Crystal & Space group & Case & measured & Theory & Remark & Result \\
\hline
La$_2$VCo$_{16}$ & R3m, #160 & - & - & r²SCAN & - & calculated density 8.39 g/cm3; energy relative to competing phases 42 meV/atom; cohesive energy 4.63 eV atom⁻¹; DOS at E$_F$ 0.97 per eV per atom \\
TaV3Cr2B4 & I4/m & - & - & r²SCAN & - & magnetic moment 0.03 Bohr magnetons per atom \\
Tl$_8$BaCaTe$_6$ & I4/m, #87 & - & - & r2SCAN+rVV10 & - & shear modulus G 15.1 GPa; tensile modulus 38 GPa \\
CuFe$_2$SnC$_2$O$_4$F$_{12}$ & C2/c, #15 & - & - & r2SCAN+rVV10 & - & μ₀M (noncollinearity allowed) 0.14 T; E$_{FM}$ − E$_{min}$ (minimum over collinear and non-collinear orders) 84 meV per magnetic atom \\
Ni$_3$InP$_5$ & P4/mbm, #127 & - & - & r2SCAN+rVV10 & - & E$_{form}$ -0.13 eV atom⁻¹ \\
FeNb$_3$Se$_8$ & P-3m1, #164 & - & - & r2SCAN+rVV10 & - & max. atomic moment 3.49 μ_B; saturation magnetization 0.00 T; magnitude of the spin polarization at the Fermi level 0.00 %; FM stabilisation energy against the most favourable competing order -33.5 meV per magnetic atom \\
PtTcO$_4$ & I4$_1$md, #109 & - & - & r²SCAN & - & calculated density 8.98 g/cm3; energy relative to competing phases 15 meV/atom; cohesive energy 4.99 eV atom⁻¹ \\
NaCdInBi$_2$ & P2/m, #10 & - & - & r2SCAN+rVV10 & - & bulk modulus B 27 GPa \\
MnAu$_4$ & I4/m, #87 & - & - & r²SCAN & - & E$_{form}$ -0.20 eV atom⁻¹ \\
Zn3AlCrN4 & R3m & - & - & r²SCAN & the magnetic order is undecided & magnetic moment 0.33 Bohr magnetons per atom \\
BiAlO$_3$ & P2$_1$2$_1$2$_1$, #19 & NSP calculation & BiAlO3 (perovskite, R3c): density 8.201 g/cm³ (from unit-cell volume) & r²SCAN & - & calculated density 6.28 g/cm3; cohesive energy 5.04 eV atom⁻¹ \\
VRhBi & F-43m, #216 & - & - & r2SCAN+rVV10 & - & magnetic moment 0.00 Bohr magnetons per atom \\